1. clean Si(001)-2×1 with one Ga atom at the nearest top-layer site of the same type, not bonded to the site, reaction GeH4(g) → GeH3* + H* (dissociative adsorption) at the two atoms of one dimer (bare Si and bare Si), A = 2.36 nm² per surface cell: transition-state theory on rev-vdW-DF2//r²SCAN+rVV10 (remark: r2SCAN+rVV10 missed its lab check on barriers) log10 of the rate constant of crossing the barrier in s⁻¹ (from the adsorbed state, 800 °C) 9.6, log10 of the rate constant of crossing the barrier in s⁻¹ (from the adsorbed state, 1000 °C) 9.9
2. Si(100)-(2×1), with one H on each dimer atom, surface Si atom (bonded to 3 Si, and to Ru of the adsorbate; level with the adsorbate-free surface's top heavy atom) beside the adsorbed product of the step Si-H* + Ru(EtCp)(dmpd) → Si-Ru(EtCp)* + Hdmpd (dmpd = 2,4-dimethylpentadienyl), coverage 0.85 per nm²: HSE06 ΔSCF on r²SCAN+rVV10 geometries (remark: its lab check passed, but had no case like this; the product may have lower forms) core-level Si 2p3/2 binding energy (from the vacuum level of the adsorbate-free surface, calibrated to one measured line) 103.39 eV, core-level Si 2p3/2 binding-energy shift (relative to the substrate's own line) -0.52 eV
3. reaction NiCp(NO)(g) + 2 Al(CH3)3(g) → NiAl(s) + Al(CH3)2Cp(g) + HCN(g) + CO(g) + 3/2 H2(g) + 2 CH4(g): ωB97M(2) with measured sublimation enthalpies and rev-vdW-DF2's formation energy of the solid (remark: the same calculation in ωB97M-V missed its lab check) reaction enthalpy at 298 K -1.71 eV
4. hydroxylated (010) face of β-phase Ga₂O₃ with singly coordinated OH at 5.8 nm⁻² and bridging OH at 5.8 nm⁻², band of the O-H stretch of OH bonded to Ga (4 modes per cell), in-plane cell area of 1.4 nm²: PBEsol mean length of the stretching bonds 0.974 Å
5. gas-phase dissociation TiF4(OMe2) → TiF3(OMe2) + F: r²SCAN-D4//ωB97X-D3(BJ) (remark: not checked against measurements) bond dissociation energy at 0 K 5.93 eV
6. rocksalt-structured AlN with 25% of its cation sites taken by Ca and 25% by Zr, zero pressure, one Al₂₄Ca₁₂Zr₁₂N₄₈ SQS: HSE06 on r²SCAN+rVV10 geometries (remark: the same calculation in r2SCAN+rVV10 missed its lab check) energy relative to the wurtzite phase 107.7 meV per formula unit
7. gaseous Si(iPr)Cl3⁺, doublet, cation of: trichloro(isopropyl)silane: ωB97X-D3(BJ) Hirshfeld charge on the Si atom 0.43 e, Hirshfeld charge on the isopropyl ligand 0.47 e, Hirshfeld charge on each Cl atom 0.03 e, Hirshfeld spin population on the Si atom 0.17, Hirshfeld spin population on the isopropyl ligand 0.66, Hirshfeld spin population on each Cl atom 0.07
8. 3C-SiC in F-43m, interstitial W: r²SCAN with HSE06 band edges (remark: a lower state may be missing; such peaks were too low in GaN) emission peak if radiative (hole capture at charge +1) 0.80 eV
9. a-InGaZnO (In:Ga:Zn = 2:1:2), O atom (bonded to 2 In and 1 Ga; 2.68 Å from the defect) at an O vacancy holding one H (charge -1; as H on metal; the missing O was bonded to 3 In and 1 Ga; nearest metals Ga at 1.6 Å, In at 2.2 Å, In at 2.4 Å, In at 2.5 Å and Ga at 3.4 Å): r2SCAN (remark: such values missed their lab check; a learned potential made the glass; the structure isn't a minimum in HSE06; it may ionize in a larger cell; metals trap two of the electrons, and in HSE06 such forms are almost never as stable as charge +1) quadrupole coupling C_Q of ¹⁷O 5.41 MHz, field-gradient asymmetry η 0.29
10. bare AlN(10-10), etch step HF(g) → F (on 1 Al) + H (on 1 N) (HF splitting its H-F bond, starting over Al and N), 0.93 nm² cell: r²SCAN+rVV10 zero-point correction to the reaction energy (from the separated reactants to the product) 0.12 eV
11. Ge-doped Al(111) (one substitutional dopant, site 2.4 Å below the surface): r²SCAN+rVV10 on rescaled rev-vdW-DF2 geometries (remark: the same calculation in rev-vdW-DF2 missed its lab check on pure metals) substitution energy (Ge taken from solid Ge, Al returned to solid Al) 0.52 eV, segregation energy (from the like site 4.7 Å deep, negative if this site is favored) -0.04 eV
12. exchange reaction RhCl₃(g) + BH₃(g) → RhHCl₂(g) + BH₂Cl(g): CCSD(T)//ωB97X-D3(BJ) (remark: not checked against measurements; a ground state's spin is unsure; part of the path wasn't followed, so the barrier may be higher; its basis overbinds saddles with such heavy atoms, so the barrier is probably too low) transition-state enthalpy at 298 K (relative to the separated reactants, singlet path, step 2 of 2) -139.3 kJ/mol
13. H_i in a-In-Ga-O (In:Ga = 1:2), number of atoms: 180, sample index: 3, Fermi level: CBM, reference: ½H₂: HSE06 (relaxed in HSE06) (remark: a learned potential made the glass; the activation energy is too high, to judge by measurements) lowest formation energy plus long-range migration barrier (charge +1) 0.46 eV
14. a-TiO₂ (4.1 OH/nm²), reaction O-H* + HfCp2Me2 → O-Hf(C5H5)Me2* + CpH (HfCp2Me2 = bis(cyclopentadienyl)dimethylhafnium), cell footprint 1.46 nm², gas pressure set to 10 Pa: transition-state theory on rev-vdW-DF2//r²SCAN+rVV10 (remark: this method missed its lab check on sticking probabilities; one patch of a glass that a learned potential made; with estimated vibrations) log10 of the net rate per site in s⁻¹, ignoring competing reactions (150 °C) -4.9, log10 of the net rate per site in s⁻¹, ignoring competing reactions (250 °C) -4.5, log10 of the net rate per site in s⁻¹, ignoring competing reactions (350 °C) -4.1, log10 of the net rate per site in s⁻¹, ignoring competing reactions (450 °C) -3.9
15. gallium zinc oxide (amorphous, 1 Ga per 1 Zn), O atom (bonded to 2 Ga and 1 Zn; 3.07 Å from the defect) at interstitial H (charge -1; as H on metal; nearest metals Zn at 1.7 Å, Zn at 1.8 Å, Ga at 2.5 Å, Zn at 3.1 Å and Ga at 3.3 Å): LAK on r²SCAN geometries (remark: such values missed their lab check; a learned potential made the glass; usually not the lowest form at this charge) quadrupole coupling C_Q of ¹⁷O 5.17 MHz
16. dissociation of gaseous CH₂Cl⁺ into CHCl and H⁺: ωB97M-V//ωB97X-D3(BJ) (remark: not checked against measurements; a ground state's spin is unsure) dissociation energy at 0 K 9.08 eV
17. near-interface Ge dangling bond with three Ge back-bonds at GeO₂/Ge(001), 1.5 Å into the Ge from interface 2, total charge 0, reaction: Ge• + H2 → Ge-H + H: r2SCAN (remark: one path at one site in one model; the released atom ends up bonded, not free; the reactants have a lower arrangement; not checked against measurements) energy of the initial state relative to the neutral dangling bond alone and H2 in the gas 0.24 eV
18. MoO2(acac)2 adsorbed on Mo(110) precovered with 3.4 C2H5 per nm², 1.75 nm² cell, acac: acetylacetonate: optB88-vdW//rev-vdW-DF2 (remark: the same calculation in rev-vdW-DF2 missed its lab check on clean surfaces; an adsorbed state may be short-lived) change in adsorption energy from the clean surface (positive if weaker) 0.77 eV
19. a 3-atom Cu cluster on graphene, unreacted with the surface: r²SCAN+rVV10 (remark: this method missed its lab check) energy of the heaped or upright form less the flat-lying form -0.55 eV
20. SiH on Rh(211): rev-vdW-DF2 shortest bond from adsorbate Si to surface Rh 2.38 Å, Si-H bond length within the adsorbate 1.51 Å
21. acid dissociation [Ru(NH₃)₂(H₂O)₄]²⁺ ⇌ [Ru(NH₃)₂(OH)(H₂O)₃]⁺ + H⁺ in water: ωB97M-V/SMD//B3LYP-D4 with 12 explicit outer waters plus a DLPNO-CCSD(T) correction found without them (remark: the same calculation in ωB97M-V/SMD missed its lab check; the method's mean absolute error on like measurements is 1.9 log units) pKa at 25 °C 10.7
22. bare silicon (001) wafer surface, 2×1 reconstructed, reaction PH3(g) → PH2* + H* (dissociative adsorption; PH2 goes to the Si atom and H to the P atom) at the two atoms of one dimer (bare Si and bare P), A = 2.36 nm² per surface cell: HSE06-D3(BJ)//r²SCAN+rVV10 (remark: not checked against measurements; its electronic state is in doubt; the adsorbed state is at another site) adsorption energy before reaction (negative if bound) -1.34 eV
23. Cl₂ on F-terminated monoclinic HfO₂(1̄11), 18.3 F per nm², adsorbed as the whole molecule, 0.76 per square nanometre: RPBE-D3//r²SCAN+rVV10 (remark: not checked against measurements; the surface is metastable, as it has a lower form) adsorption energy (negative if bound) -0.16 eV
24. clean Cu(111) single-crystal surface, ordered monolayer of the carboxylic acid C19H38O2 (R-COOH → RCOO* + ½ H2, R = octadecyl), Γ = 3.64 molecules nm⁻², 1/cell: rev-vdW-DF2 (remark: this kind of calculation missed its lab check; such tilts were far too large) tilt of the tails from the surface normal 52 degrees
25. single Ru adatom at a B step (with a triangular microfacet) of Ru(0001), with Ge in every third edge site: transition-state theory on RPBE with PBEsol's prefactor (remark: the same calculation in r2SCAN+rVV10 missed its lab check on barriers; the adatom is metastable, as it's lower once it enters or rearranges the surface; functionals disagree on its spin; the added element's arrangement is assumed) rate per path of descending the step by a hop (25 °C) 1600 s⁻¹, rate per path of descending the step by a hop (100 °C) 120000 s⁻¹, rate per path of descending the step by a hop (250 °C) 1.5e+07 s⁻¹, rate per path of descending the step by a hop (400 °C) 2.2e+08 s⁻¹
26. reaction Hacac* → acac* + H* on Al-terminated RuAl(100), Hacac: acetylacetone (enol), acac: acetylacetonate: r²SCAN+rVV10//rev-vdW-DF2 (remark: the same calculation in rev-vdW-DF2 missed its lab check) activation barrier from the adsorbed reactant 1.21 eV, energy of the transition state relative to the gas-phase reactant -1.44 eV
27. H2 adsorbed on Ir(111) precovered with 15.5 Zn per nm², 1.03 nm² cell: optB88-vdW//rev-vdW-DF2 (remark: the same calculation in rev-vdW-DF2 missed its lab check on clean surfaces) adsorption energy (negative if bound) -0.05 eV, change in adsorption energy from the clean surface (positive if weaker) 0.01 eV
28. indium gallium zinc oxide in R3m, substitutional Na impurity at the Ga site, orientationally averaged, ordered configuration, 1×10²⁰ cm⁻³ defects in the -2 charge state, without scattering by free carriers: PBEsol (partly with r²SCAN force constants) + T-matrix and Boltzmann transport (remark: the same calculation in r2SCAN missed its lab check on dopants that give free carriers; the defect's scattering is probably a little low; the real, disordered material conducts heat much less well; probably a little high, from the phonon mesh) reduction of the lattice thermal conductivity at 300 K 15 %, added thermal resistivity at 300 K 7.5 m K/kW
29. the gas-phase dissociation AlCl2(dmp)⁻ → AlCl2 + dmp⁻, dmp: 3-dimethylaminopropyl: ωB97M-V//ωB97X-D3(BJ) (remark: not checked against measurements; the ion is at best metastable; a dipole-bound anion wouldn't show in this basis) dissociation energy at 0 K 4.15 eV
30. the aqueous equilibrium [Ge(C2H4NO2)(OH)3(H2O)] ⇌ [Ge(C2H4NO2)(OH)4]⁻ + H⁺, ligand, in any protonation state: glycinate: ωB97M-V/C-PCM//B3LYP-D4 with no outer waters and a literature proton hydration energy (remark: the same calculation in ωB97M-V/SMD missed its lab check) pKa at 25 °C 4.9
31. gaseous Mg(SMe)2, name: bis(methanethiolato)magnesium: binary-encounter-Bethe (BEB) theory on Hartree-Fock orbitals with an ωB97M-V threshold (remark: not checked against measurements) electron-impact ionization rate coefficient (Maxwellian electrons, kT = 2 eV) 1e-15 m³/s, electron-impact ionization rate coefficient (Maxwellian electrons, kT = 3 eV) 6.5e-15 m³/s, electron-impact ionization rate coefficient (Maxwellian electrons, kT = 5 eV) 3.4e-14 m³/s, electron-impact ionization rate coefficient (Maxwellian electrons, kT = 10 eV) 1.4e-13 m³/s
32. uncovered (110) face of tungsten, N atom (in C6H18HfN3; bonded to 2 C and Hf) of the adsorbed product of the step Hf(NMe2)4 → Hf(NMe2)3* + NMe2*, surface coverage 0.88 nm⁻²: PBEsol ΔSCF on r²SCAN+rVV10 geometries (remark: not checked against measurements; the product may have lower forms; the hole is probably overscreened in this small cell; a charge-transfer final state, so the main line may lie higher) core-level N 1s binding-energy shift (relative to N bonded to 2 C and Hf in gaseous Hf(NMe2)4, after adding the adsorbate-free surface's work function) 0.06 eV